r²SCAN-D4/SMD//B3LYP-D4 gives the aqueous oxidation of the Ge-Ge bond of Ge(OGeH3)(GeH3)2-GeH3 (a cluster model of germanium under its native oxide) by peracetic acid (reactants plus 3 explicit H2O, etchant conc. 1 M, multistep oxidative route) (remark: this method missed its lab check; ωB97M-V's barriers for Ge and SiGe are far above those from measured etch rates) a ΔG‡ at 25 °C (maximum rise in G from the reactants or any prior minimum) of 83.7 kJ mol⁻¹ and a log10(k_Eyring/s⁻¹) per bond at 25 °C with 1 mol/L etchant of -1.9.

DFT (r2SCAN) gives the complex formed by magnesium substituting for aluminum and copper in an interstitial position in alpha-Al2O3 (space group R-3c) (charge 0, atom: O with 3 Al at 1.84 to 1.95 Å, 1 Cu at 2.08 Å and 1 Mg at 2.09 Å, 2.1 Å from the defect) a net Bader charge on O in the ground state of -1.63 e and an O Bader charge variation ΔQ with respect to the perfect lattice of 0.05 e.

PBE0-D3(BJ)/SMD//B3LYP-D4 predicts that the conversion of HF and Sn(OH)3(NHSnF3) to SnF4 and Sn(OH)3(NH2) in an aqueous medium (solutes in molecular (undissociated) form, 1 M in pure water, implicit solvation only) (remark: checked against only a few measurements; the continuum hydrates HF too weakly) has a Gibbs free energy change for the reaction at 25 °C of -4.3 kJ mol⁻¹.

DFT (r2SCAN) gives C on O's site next to W on Hf's site in monoclinic HfO2 (space group P21/c) (in its lowest form at each charge) (remark: the supercell may bias an open shell's anisotropy; not checked against measurements) a change in formation energy per unit tensile biaxial strain in the (001) plane for charge state -2 with the Fermi level at the valence band maximum of -95 meV/% and a ∂E_form/∂ε for [100] uniaxial loading with free lateral relaxation, tensile strain positive, charge -2, Fermi energy at the VBM of -123 meV/%.

DFT (PBEsol) predicts that randomly placed P atoms on Al sites in Al3Sc (space group Pm-3m) (2.9 per 100 lattice sites, or 4% of the Al sites) has a theoretical density of 3.12 g/cm³ and a ΔV/V0 vs. the defect-free crystal with equal site count (uncertainty ≥ 0.5 percentage points) of -0.7 %.

DFT (r2SCAN) gives Ti on Ga's site at the As core of the Lomer edge dislocation in GaAs (space group F-43m) (Burgers vector 1/2⟨110⟩, line along ⟨110⟩, glide plane (001), core structure: 5/7 ring, one defect per 16.0 Å of line) (remark: not checked against measurements; the crystal between the cell's cores is strongly sheared) a (+1/0) transition level above the bulk valence band maximum for the defect in bulk material of 0.37 eV.

HSE06 on r²SCAN geometries predicts that a Zn atom (bonded to 5 O at 1.90 to 2.21 Å) in amorphous In-Zn oxide (In:Zn = 2:1) (defect-free, quenched sample 6) (remark: such values missed their lab check; a learned potential made the glass) has a QCC C_Q for Zn-67 of 13.7 MHz.

HSE06 ΔSCF on r²SCAN+rVV10 geometries predicts that an F atom (in F4S, which has no bond to the surface; bonded to S; one of 2 alike) of reacted SF6 (split into F4S (with no bond to the surface) and 2 × F (on Si)) on Si(100)-(2×1):H,NH2 with one of each on every dimer and all NH2 along the same edge of the row (adsorbate coverage of 0.85 per nm²) (remark: not checked against measurements; other products may be lower; less sure, as electrons probably drifted into a level that the hole pulls down) has a F 1s core-electron binding energy shift (ΔCEBE) relative to F bound to S in an isolated SF6 molecule of -2.42 eV.

PBE0-D3(BJ)/SMD//B3LYP-D4 gives the oxidation of the Ge–Ge bond in the Ge model cluster Ge(OH)2F-GeH3 by aqueous H2O2 (1 M etchant, 3 extra explicit solvent waters, competing path to the lowest found, oxidation in multiple steps) (remark: this method missed its lab check; ωB97M-V's barriers for Ge and SiGe are far above those from measured etch rates) a ΔG‡ at 25 °C (maximum rise in G from the reactants or any prior minimum) of 103.1 kJ mol⁻¹.

optB86b-vdW on r²SCAN geometries gives In on Si's site in Ti3SiC2 (space group P63/mmc) (remark: not checked against measurements) a dissolution energy of In with elemental bulk In and Si as reference states of 0.97 eV.

B3LYP-D4/C-PCM with 12 explicit outer waters predicts that the aqueous [Ge(C7H4O3)(OH)3]⁻ ion (trigonal bipyramidal, singlet, ligand bound by 1 carboxyl O and 1 phenolic O; ligand, in any protonation state: salicylate) has an average germanium–phenolic O bond length of 1.837 angstrom, a Ge–O(ligand carboxyl) bond distance (mean) of 1.958 angstrom, a mean Ge–OH bond distance of 1.817 angstrom, a number of H-bonds donated to outer-shell waters of 3 and a H-bond count with outer waters (solute as acceptor) of 7.

r²SCAN with a full core hole predicts that an O atom (neighbours Ga at 1.84 Å (which has 4 O), In at 2.07 Å (5 O), In at 2.15 Å (5 O)) in a-InGaZnO4 at a low density of 5.53 g/cm³ (no defects, quench #6, broadening = 1 eV, energy calibrated to expt. ZnO peak) (remark: not checked against measurements; a learned potential made the glass) has a maximum cross-section σ_max of the 1st of 5 O K-edge absorption peaks of 0.85 Mb, an oxygen K-edge photoabsorption cross section at peak 2 of 5 of 0.86 Mb, an oxygen K-edge X-ray absorption cross section at peak 3 of 5 of 0.77 Mb, a σ_peak (O K-edge, peak 4 of 5) of 0.37 Mb and a σ_peak (O K-edge, peak 5 of 5) of 0.44 Mb.

rev-vdW-DF2 gives the reaction Cu(P(CH3)3)(acac)* → Cu(CH3C(O)CHC(CH2)O)(P(CH3)3)* + H* on Al-terminated θ-CuAl2(001) precovered with 21.9 Cu per nm² (1.83 nm² cell, acac: acetylacetonate) (remark: the surface itself rearranges; counts from the reactant's rearranged layer; the top may be too high, as its layer is in a higher form than the reactant's; the layer is metastable) a r(C···H) of the scissile bond in the transition structure of 1.67 angstrom, a magnitude of the imaginary frequency at the transition state in the rigid-slab approximation of 977 cm-1, a Bader charge on the adsorbate in the transition state (net) of -0.48 e and a ZPE(TS) − ZPE(reactant state) of -0.16 eV.

r²SCAN+rVV10 on rescaled rev-vdW-DF2 geometries predicts that one gallium atom incorporated on the silicon sublattice of CoSi2 at 3.8 Å below the Co/Si-terminated (110) face (remark: the same calculation in rev-vdW-DF2 missed its lab check on pure metals) has a Ga-on-Si defect formation energy E_f (chemical potentials: gas-phase GaH3 − 3/2 H2 for Ga, elemental solid for Si) of -0.88 eV.

rev-vdW-DF2 gives SiH3SiHSiH3 adsorbed on Si-terminated tetragonal MoSi2(112) precovered with 1.8 C6H6 per nm² (1.65 nm² cell) a Bader charge on the adsorbate (net) of -0.13 e, an adsorption-induced work function shift Δφ of 0.19 eV and an ω_max of the adsorbate (harmonic) of 2145 cm-1.

DFT (r2SCAN) gives the complex formed by nitrogen substituting for oxygen and silicon on the hafnium site in zircon-type HfSiO4 (charge 0, Cs symmetry, local vibrational mode: the highest of 3, mainly a stretch of Si-N, in a phonon gap) (remark: its lab check passed, but had no case like this; may depend on the cell's size and k-points) a harmonic vibrational frequency of 811 cm-1, a harmonic vibrational frequency with the defect's ¹⁴N replaced by ¹⁵N of 795 cm-1 and a harmonic frequency with one ²⁸Si atom 1.77 Å from the defect's N replaced by ³⁰Si of 807 cm-1.

DFT (r2SCAN) predicts that a Ga atom (bonded to 4 O at 1.85 to 1.91 Å) (the lower in coupling of 2 such) in non-crystalline In–Ga–Zn oxide with [In]:[Ga]:[Zn] = 1:2:1 (defect-free, melt-quenched sample 5) (remark: such values missed their lab check; a learned potential made the glass) has a ⁷¹Ga quadrupole coupling C_Q (eQV_zz/h) of 20.3 MHz and an asymmetry parameter η of the electric field gradient tensor of 0.50.

rev-vdW-DF2 gives the reaction CH2CHCH2* + O* → CH2CCH2* + OH* on Pt(111) a r(C···H) of the scissile bond in the transition structure of 1.41 angstrom, a H···O distance in the TS geometry (bond making) of 1.35 angstrom, a magnitude of the imaginary frequency at the transition state in the rigid-slab approximation of 1660 cm-1, a Bader charge on the adsorbate in the transition state (net) of -0.54 e and a ZPE(TS) − ZPE(reactant state) of -0.16 eV.

LAK on r²SCAN geometries predicts that an In atom (bonded to 5 O; 3.63 Å from the defect) at an O vacancy with one H 4.1 Å away (charge -1; as H on metal; the missing O was bonded to 3 In and 1 Ga; the metals nearest to the vacant site are In at 1.6 Å, In at 1.7 Å, In at 2.5 Å, In at 3.3 Å and In at 3.4 Å) in amorphous In-Ga-Zn oxide (In:Ga:Zn = 4:1:1) (remark: such values missed their lab check, which had only other elements; a learned potential made the glass; it may ionize in a larger cell; metals trap two of the electrons, and in HSE06 such forms are almost never as stable as charge +1) has a ¹¹⁵In nuclear quadrupole coupling constant (C_Q) of -178 MHz.

HSE06 ΔSCF on r²SCAN geometries predicts that an O atom (neighbours Ga at 1.83 Å (which has 4 O), Ga at 1.89 Å (4 O), In at 2.25 Å (6 O)) in non-crystalline In–Ga–Zn oxide with [In]:[Ga]:[Zn] = 1:3:6 (defect-free, melt-quenched sample 5) (remark: not checked against measurements; a learned potential made the glass) has a XPS chemical shift ΔEb of the O 1s level relative to its mean in the defect-free film of 0.38 eV.

PBE0-D3(BJ)//ωB97X-D3(BJ) predicts that the product complex of the gas-phase ligand exchange YCp3 + AlCl3 → YCp2Cl + AlCpCl2 (S = 0) (remark: not checked against measurements) has an enthalpy change from the free reactants at 298 K of -145.2 kJ mol⁻¹.

RPBE//rev-vdW-DF2 predicts that the CH3CH2I* → C2H5* + I* step on the (0001) facet of Ru precovered with 1.3 DMPD per nm² (1.59 nm² cell, dmpd: 2,4-dimethylpentadienyl) (remark: not checked against measurements) has a reaction energy with each species adsorbed separately of -1.24 eV.

DFT (r2SCAN) predicts that gold substituting for zinc in ordered Mg0.5Zn0.5O (space group Pmc2_1) (ordered phase of the alloy) (remark: the spin is unsure) has a number of unpaired electrons per defect of charge +2 of 1, a number of unpaired electrons per defect of charge 0 of 1, a number of unpaired electrons per defect of charge -1 of 0.0, a μ_Au in the PAW sphere at defect charge state q = +2 of 0.19 μB and a μ_Au in the PAW sphere at defect charge state q = 0 of 0.40 μB.

HSE06-D3(BJ)//r²SCAN+rVV10 gives the etch step SF6(g) → 4 F (each on 1 Si) + SF2 (on 1 C) (SF6 breaking its S-F bond) on bare (11-20) face of 4H-SiC (1.07 nm² supercell) (remark: not checked against measurements; a spin crossing wasn't calculated; its electronic state is in doubt) an activation energy of the reverse reaction of 10.04 eV.